Simulation summary

compound	symmetry	case	theory	substitution energy [eV]
rhombohedral Ti3AlC	#166	substitutional W on the Al site (W_Al), substituted fraction x = 1/7	SevenNet-l3i5 (machine-learned potential)	1.31
orthorhombic InGa4As2Sb3	#22	substitutional Zn on the Ga site (Zn_Ga) (site 2 of 2), substituted fraction x = 1/12	PET-MAD-S 1.6 (machine-learned potential)	0.27